First-principles data

When the reaction O-La(iPrCp)2* + H2O + H2O → O-La(iPrCp)(OH)* + iPrCpH + H2O (co-reactant's ligand exchange; following O-H* + La(iPrCp)3 → O-La(iPrCp)2* + iPrCpH; the grafted La is bonded to two O and two OH of the surface) on OH-terminated α-cristobalite SiO$_{2}$(101) with 4.9 OH nm⁻² as single silanols (1.63 nm² surface cell) is calculated with RPBE//r²SCAN+rVV10 (remark: not checked against measurements), the co-adsorption energy of both molecules before reaction (negative if bound) is -0.75 eV, the reaction energy (from the separated reactants to the separated products) is -0.51 eV, the reaction energy (from the separated reactants to the separated products, at the best site found) is -0.53 eV, the reaction energy (from the separated reactants to the adsorbed products, before desorption) is -0.49 eV and the desorption energy of both gaseous products is -0.02 eV.

We ran r²SCAN+rVV10 on the reaction N-Ta(NMe2)4* + NH3 + NH3 → N-Ta(NH2)(NMe2)3* + HNMe2 + NH3 (co-reactant's ligand exchange; following N-H* + Ta(NMe2)5 → N-Ta(NMe2)4* + HNMe2; the grafted Ta is bonded to one NH of the surface) on β-Si3N4(0001) with 6.0 NH2 and 6.0 NH per nm² (1.50 nm² cell) (remark: not checked against measurements) and found that its co-adsorption energy of both molecules before reaction (negative if bound) is -0.49 eV, its reaction energy (from the separated reactants to the separated products) is -0.03 eV, its reaction energy (from the separated reactants to the separated products, at the best site found) is -0.17 eV, its reaction energy (from the separated reactants to the adsorbed products, before desorption) is -0.76 eV and its desorption energy of both gaseous products is 0.73 eV.

We ran RPBE//r²SCAN+rVV10 on the etch step (*Si)2(*SiH)SiF + HF(g) + H2O(g) → (*Si)2SiF2 + *SiH2 + H2O(g) (HF breaking the Si-Si dimer bond, with H2O as the proton's relay; doped with As; As in place of a subsurface Si, two bonds from the site) on Si(100)-2×1 with the dangling bond of every dimer atom saturated by one H (1.18 nm² supercell) (remark: not checked against measurements; a state is metallic, and so sensitive to the k-mesh) and found that its co-adsorption energy of both molecules before reaction (negative if bound) is -0.30 eV.

When the etch step (*N)(*O)2SiF + HF(g) + HF(g) → (*N)(*O)SiF2 + *OH + HF(g) (HF breaking the Si-O back bond, with a second HF as the proton's relay) on amorphous Si$_{2}$N$_{2}$O with NH$_{2}$, OH and NH surface densities of 1.7, 3.4 and 3.4 nm⁻², respectively (initial d(Si–F) = 1.59 Å, d(Si–O) = 1.62 and 1.62 Å, d(Si–N) = 1.70 Å at the reacting Si, cleaved bond 1.62 Å, cell area 1.18 nm²) is calculated with RPBE//r²SCAN+rVV10 (remark: not checked against measurements; one patch of a glass that a learned potential made; one site of one small amorphous model; the surface is metastable, as it has a lower form), the co-adsorption energy of both molecules before reaction (negative if bound) is -0.85 eV.

We ran rev-vdW-DF2//r²SCAN+rVV10 on the etch step (*Si)2Si(OH)2 + H2O(g) + H2O(g) → (*Si)Si(OH)3 + *SiH + H2O(g) (H2O breaking the Si-Si back bond, with a second H2O as the proton's relay; once the site has reacted with 1 H2O) on Si0.5Ge0.5(100)-(2×1), with one H on each dimer atom (at the Si that starts bonded to O at 1.64, O at 1.65, Si at 2.36 and Si at 2.36 Å, whose 2.36 Å bond breaks, 1.22 nm² cell) (remark: not checked against measurements; one random arrangement of the alloy) and found that its co-adsorption energy of both molecules before reaction (negative if bound) is -1.05 eV, its reaction energy (from the separated reactants to the separated products) is -0.69 eV, its reaction energy (from the separated reactants to the separated products, at the best site found) is -0.80 eV, its reaction energy (from the separated reactants to the adsorbed products, before desorption) is -0.99 eV and its desorption energy of the gaseous product is 0.30 eV.